DFT results

Within HSE06, the zirconium–vacancy complex (Zr$_{\mathrm{Hf}}$–V$_{\mathrm{O}}$) in ferroelectric orthorhombic HfO$_{2}$ (charge -1, spin 1/2, on the O site with 4 Hf at a mean 2.18 Å, about C1 symmetry, nucleus: Hf with 6 O at 2.08 to 2.20 Å, 3.33 Å from the atom with the most spin) (remark: the electron may be partly the host's own) is found to have a net spin on the atom (in its Voronoi cell) of 0.096 electrons, a net p spin on the atom (in its PAW sphere) of 0.001 electrons and a net d spin on the atom (in its PAW sphere) of 0.062 electrons.

Within DD-PBE0 on HSE06 geometries, a gold-on-silicon substitution in 3C-SiC (3C polytype, charge 0, spin 3/2, about Td symmetry, nucleus: Si with 4 C at 1.89 Å, 4.36 Å from the atom with the most spin, mean of 6 alike) is found to have a net spin on the atom (in its Voronoi cell) of 0.001 electrons.